First-principles data

## the aqueous equilibrium [Pt(H2O)4]²⁺ + C3H2O4²⁻ ⇌ [Pt(C3H2O4)(H2O)2] + 2 H2O, ligand, in any protonation state: malonate
PBE0-D3(BJ)/SMD//B3LYP-D4 with no outer waters results
remark: the same calculation in ωB97M-V/SMD missed its lab check; the method's mean absolute error on like measurements is 8.8 log units; a structure keeps a stray imaginary mode
log K for binding at 25 °C: 27.4